{"formula": "AlGaS₃", "sg": "No. 36", "case": "freestanding sheet, 1-layer-thick film", "xc": "HSE06+D3", "electron effective mass [m₀]": 0.33}
{"formula": "Ba₂Se₃ (110) surface", "sg": "No. 109", "case": "6.4 Å thick film", "xc": "hybrid DFT (HSE06)", "VBM depth below vacuum [eV]": 4.56}
{"formula": "Sn₈Au₇AgSb₈", "sg": "No. 1", "xc": "DFT (r2SCAN)", "remark": "doubtful", "average DOS within approximately ±0.4 eV of the Fermi level [states/eV per atom]": 0.276}
{"formula": "SnTiScN (10-10) surface", "sg": "No. 186", "case": "13.7 Å thick film", "xc": "hybrid DFT (HSE06)", "average DOS within approximately ±0.2 eV of the Fermi level [states/eV per atom]": 0.408}
{"formula": "ZrHf₆C₃N₄", "sg": "No. 12", "case": "neutral native C interstitial (Cᵢ), 42 atoms per supercell, pure elements as reference", "xc": "optB88-vdW", "remark": "doubtful: it includes the strain energy of another functional's geometry", "defect formation enthalpy ΔH_f [eV]": 4.36}
{"formula": "CuNiRhTa (100) surface", "sg": "No. 119", "case": "7.6 Å thick film", "xc": "SevenNet-l3i5 (machine-learned potential)", "specific surface energy [J/m²]": 1.78}
{"formula": "Cu₄Ag₂AsPS₈", "sg": "No. 6", "xc": "HSEsol", "calculated band gap E_g [eV]": 1.81}
{"formula": "MgCa₃O₄", "sg": "No. 65", "case": "Ga replacing Mg (Ga_{Mg}), on 1 of 4 sublattice sites", "xc": "r2SCAN+D3(BJ)-ATM", "total spin magnetic moment of the cell [Bohr magnetons]": 1, "maximum site-projected spin moment [Bohr magnetons]": 0.203}